DFT results

Formula  Space group  Theory  Result
intermetallic Sc4IrZn2Al  R-3m, no. 166  DFT (r2SCAN)  V_zz(Zn) 0.81 ×10²¹ V/m²; η_Q(Zn) 0.00; modulus of the zinc nuclear quadrupole coupling e²Qq/h 2.39 MHz; highest-frequency Zn NQR line 0.717 MHz; V_zz(Al) -0.86 ×10²¹ V/m²; η_Q(Al) 0.00
Zr3Cu4Si6  I4/mmm  DFT (r2SCAN)  electronic density of states at the Fermi level N(E_F) 0.21 per eV per atom
Sc2MnGeC  P4/mmm, no. 123  DFT (r2SCAN)  fractional change in magnetic moment per fractional change in volume 0.64; incompressibility K 109 GPa
AgSeS  P2/m, no. 10  DFT (r2SCAN)  Ag 4d partial density of states at the Fermi level per eV per Ag atom 0.20; Se 4p partial density of states at the Fermi level per eV per Se atom 0.53; S 3p partial density of states at the Fermi level per eV per S atom 0.61
CsTlI2Br6  P-1  r²SCAN+rVV10  average Bader volume of Cs 39.5 Å³; average Bader volume of Tl 20.4 Å³; average Bader volume of I 43.9 Å³; average Bader volume of Br 38.9 Å³
Na2ScSbS4  Imma, no. 74  DFT (r2SCAN)  average Bader volume of Na 9.1 Å³; average Bader volume of Sc 10.5 Å³; average Bader volume of Sb 19.6 Å³; average Bader volume of S 30.5 Å³
zirconium silver carbide Zr2AgC  Cmcm, no. 63  DFT (r2SCAN)  mean Bader charge on zirconium atoms 1.60 e; mean Bader charge on silver atoms -1.00 e; mean Bader charge on carbon atoms -2.20 e
cobalt metavanadate  C2/c, no. 15  r²SCAN+U  single-crystal elastic constant C46 -5.2 GPa
lead copper bromide Pb2Cu2Br7  C2/m, no. 12  hybrid DFT (HSE06)  size of the largest magnetic moment inside any copper atomic sphere 0.31 Bohr magnetons; size of the largest magnetic moment inside any bromine atomic sphere 0.13 Bohr magnetons
RbCaPO4  P21/m, no. 11  hybrid DFT (HSE06)  calculated lowest direct bandgap 6.76 eV; calculated fundamental gap including spin–orbit effects 6.76 eV
intermetallic Mg2CuAg5  Pbam, no. 55  DFT (r2SCAN)  average Bader volume of Mg 6.0 Å³; average Bader volume of Cu 16.4 Å³; average Bader volume of Ag 21.1 Å³
zinc chromium tin oxide ZnCr2SnO6  R3, no. 146  r²SCAN+U  effective mass of holes in the a–b plane 5.8 m_0; hole mass parallel to the c-axis 2.8 m_0